Within r2SCAN, a neutral W-on-Ta antisite in TaNbW2 (space group Fm-3m) (32-atom cell, from the pure elements) is found to have a formation energy E_f of -0.10 eV.